Simulation summary

* AlCuY (P6̄2m): PET-OMat-S (machine-learned potential) E_form -0.46 eV/atom
* GaMoO4F (P4/nmm): r2SCAN+rVV10 (remark: doubtful: it includes the strain energy of another functional's geometry) E_form -2.28 eV/atom
* La2SeSTe4 (Amm2): PET-MAD-S 1.6 (machine-learned potential) (remark: doubtful: it includes the strain energy of another functional's geometry) E_form -1.46 eV/atom
* PdRb₂Cl₃I (Amm2): HSE06 E_form -1.46 eV/atom